- TiI3 adsorbed on the Si-terminated C54 TiSi2(111) surface: detailed balance with unit sticking on RPBE//rev-vdW-DF2 (remark: the same calculation in rev-vdW-DF2 missed its lab check on binding energies) log10 k_des(200 °C) in s⁻¹ 4.8, log10 k_des(300 °C) in s⁻¹ 7.0, log10 k_des(400 °C) in s⁻¹ 8.5
- Al(CH3)2Cl adspecies on the Al termination of RuAl(100): detailed balance with unit sticking on r2SCAN+rVV10//rev-vdW-DF2 (remark: the same calculation in rev-vdW-DF2 missed its lab check on binding energies) log10 k_des(200 °C) in s⁻¹ -1.5, log10 k_des(300 °C) in s⁻¹ 2.0, log10 k_des(400 °C) in s⁻¹ 4.4
- adsorbed H2O on the Al-terminated γ-TiAl(110) surface: detailed balance with unit sticking on RPBE//rev-vdW-DF2 (remark: the same calculation in rev-vdW-DF2 missed its lab check on binding energies) log10 k_des(200 °C) in s⁻¹ 12.4, log10 k_des(300 °C) in s⁻¹ 12.7, log10 k_des(400 °C) in s⁻¹ 12.9
- SiH3OC(CH3)(CHC(CH3)(O)) adsorbed on Co(0001): detailed balance with unit sticking on optB88-vdW//rev-vdW-DF2 (remark: the same calculation in rev-vdW-DF2 missed its lab check on binding energies; a lower, chelated state may have been missed; some starts fell apart, so it may be short-lived) log10 k_des(200 °C) in s⁻¹ 6.4, log10 k_des(300 °C) in s⁻¹ 8.2, log10 k_des(400 °C) in s⁻¹ 9.5
- SiH2Br2 adsorbed on the W (110) facet: detailed balance with unit sticking on r2SCAN+rVV10//rev-vdW-DF2 (remark: the same calculation in rev-vdW-DF2 missed its lab check on binding energies; some starts fell apart, so it may be short-lived) log10 k_des(200 °C) in s⁻¹ -18.0, log10 k_des(300 °C) in s⁻¹ -11.9, log10 k_des(400 °C) in s⁻¹ -7.7
- CH3OH adspecies on the Si termination of tetragonal MoSi2(112): detailed balance with unit sticking on r2SCAN+rVV10//rev-vdW-DF2 (remark: the same calculation in rev-vdW-DF2 missed its lab check on binding energies) log10 k_des(200 °C) in s⁻¹ 8.1, log10 k_des(300 °C) in s⁻¹ 9.5, log10 k_des(400 °C) in s⁻¹ 10.4
- CH2C(OH)CHCO adsorbed on the Pt (111) facet: detailed balance with unit sticking on RPBE//rev-vdW-DF2 (remark: the same calculation in rev-vdW-DF2 missed its lab check on binding energies) log10 k_des(200 °C) in s⁻¹ 4.9, log10 k_des(300 °C) in s⁻¹ 7.5, log10 k_des(400 °C) in s⁻¹ 9.2
- Mo(C6H6)2* on the Mo/N-terminated β-Mo2N(001) surface: detailed balance with unit sticking on r2SCAN+rVV10//rev-vdW-DF2 (remark: the same calculation in rev-vdW-DF2 missed its lab check on binding energies) log10 k_des(200 °C) in s⁻¹ -3.6, log10 k_des(300 °C) in s⁻¹ 0.0, log10 k_des(400 °C) in s⁻¹ 2.5
- SiH3Cl/TiSi(210) adsorption system (Si-terminated surface, crystal axes chosen so that b < c < a): detailed balance with unit sticking on RPBE//rev-vdW-DF2 (remark: the same calculation in rev-vdW-DF2 missed its lab check on binding energies) log10 k_des(200 °C) in s⁻¹ 11.9, log10 k_des(300 °C) in s⁻¹ 12.8, log10 k_des(400 °C) in s⁻¹ 13.3
- AlCl3 adsorbed on the Rh (111) facet: detailed balance with unit sticking on RPBE//rev-vdW-DF2 (remark: the same calculation in rev-vdW-DF2 missed its lab check on binding energies; some starts fell apart, so it may be short-lived) log10 k_des(200 °C) in s⁻¹ 7.1, log10 k_des(300 °C) in s⁻¹ 8.6, log10 k_des(400 °C) in s⁻¹ 9.7
- CH3CH(CH3)CH3 adsorbed on the Ru (10-11) facet: detailed balance with unit sticking on optB88-vdW//rev-vdW-DF2 (remark: the same calculation in rev-vdW-DF2 missed its lab check on binding energies) log10 k_des(200 °C) in s⁻¹ 8.7, log10 k_des(300 °C) in s⁻¹ 9.8, log10 k_des(400 °C) in s⁻¹ 10.5
- adsorbed PH3 on Al/Co-terminated CoAl(110): detailed balance with unit sticking on RPBE//rev-vdW-DF2 (remark: the same calculation in rev-vdW-DF2 missed its lab check on binding energies) log10 k_des(200 °C) in s⁻¹ 4.3, log10 k_des(300 °C) in s⁻¹ 6.2, log10 k_des(400 °C) in s⁻¹ 7.5